Computed values

Within r²SCAN, TaRh (P4/mmm) is found to have a density of states N(E) averaged over approximately EF ± 0.2 eV of 0.717 states/eV per atom and a mean magnitude of the group velocity on the Fermi surface of 6.582 10⁵ m/s.
Within HSE, Ru2Rh3Ag3 (Pmm2) is found to have a density of states N(E) averaged over approximately EF ± 0.2 eV of 0.273 states/eV per atom, a spin polarization P close to the Fermi level of -17.29 % and a largest local magnetic moment (spin contribution) of 2.372 μ_B.
Co3Cu7 (Cm) was studied in r²SCAN, where its density of states N(E) averaged over approximately EF ± 0.2 eV equals 0.545 states/eV per atom, its spin polarization P close to the Fermi level equals -51.33 % and its largest local magnetic moment (spin contribution) equals 1.853 μ_B.
Within rev-vdW-DF2, InGa3Te4 (R3m) is found to have a density of states N(E) averaged over approximately EF ± 0.2 eV of 0.028 states/eV per atom.